Simulation summary

- acac adsorbed on Cu(111), acac: acetylacetonate: r2SCAN+rVV10//rev-vdW-DF2 (remark: the same calculation in rev-vdW-DF2 missed its lab check) formation energy w.r.t. CH4(g) + H2O(g) + H2(g) 5.29 eV
- an isolated pair of neutral S and Re atoms, lowest electronic state found, head-on collision, by centre-of-mass energy: scalar-relativistic MP2 (remark: not checked against measurements; lacks spin-orbit coupling, which matters here) minimum interatomic separation R_min in a collision at 1 eV 1.641 Å, minimum interatomic separation R_min in a collision at 3 eV 1.585 Å, minimum interatomic separation R_min in a collision at 10 eV 1.464 Å, minimum interatomic separation R_min in a collision at 30 eV 1.290 Å, minimum interatomic separation R_min in a collision at 100 eV 1.045 Å
- the gas-phase reaction Hdmap → CH3NCH2CH(CH3)OH + CH3, Hdmap: 1-dimethylamino-2-propanol: ωB97M-V//PBE0-D3(BJ) (remark: not checked against measurements) heat of reaction, ΔH, at 298 K 324.9 kJ/mol
- surface step RhCl(CO)2* + O* → RhCl(CO)* + CO2* on an Rh(111) slab carrying 6.0 preadsorbed O atoms per nm², 1.01 nm² cell: harmonic transition-state theory on optB88-vdW//rev-vdW-DF2 (remark: the same calculation in rev-vdW-DF2 missed its lab check on clean surfaces' barriers; the layer rearranges into a higher form than its reference, and a lower one may exist; the barrier may be too low, as DFT didn't follow the whole path; may be too fast, as any rise to the separated fragments isn't counted) log10(k_f/s⁻¹) at 200 °C, per site at unit coverages -1.3, log10(k_f/s⁻¹) at 300 °C, per site at unit coverages 1.2, log10(k_f/s⁻¹) at 400 °C, per site at unit coverages 2.9
- the reaction AlH(CH3)Cl* → Al(CH3)Cl* + H* on Al/Ni-terminated NiAl(110): RPBE//rev-vdW-DF2 E_a from the adsorbed reactant 0.07 eV, transition-state energy relative to the gas-phase reactant -1.12 eV
- W(110) (clean surface), C atom (in C8H8O2Ru; bonded to H, 2 C and Ru; one of 4 alike) of reacted tricarbonyl(1,3-cyclohexadiene)ruthenium (split into C8H8O2Ru (on W) and CO (on W)), coverage 0.88 per nm²: r2SCAN on r2SCAN+rVV10 geometries (remark: other products may be lower) ground-state QTAIM charge of C -0.05 e, Bader charge on C in the core-hole state, including the charge of the hole -1.21 e, increase in the adsorbate's Bader electron population with the core hole (an overestimate of the charge transfer) 0.90, spread of the C 1s initial-state shifts across like atoms (highest minus lowest) 0.34 eV
- gaseous SnCl2(NMe2)2, name: dichlorobis(dimethylamido)tin: r2SCAN-D4//ωB97X-D3(BJ) (remark: not checked against measurements) VIE 7.91 eV, adiabatic IP 7.58 eV, electron affinity (adiabatic) 1.74 eV, anion VDE 2.62 eV
- amorphous HfO2 with 6.7 OH per nm², reaction SnCl4 → SnCl3* + Cl*, 1.19 nm² cell: HSE06-D3(BJ)//r2SCAN+rVV10 (remark: r2SCAN+rVV10 missed its lab check on barriers; one patch of a glass that a learned potential made) activation barrier relative to the adsorbed state 0.90 eV, ΔE‡ relative to the separated reactants -1.39 eV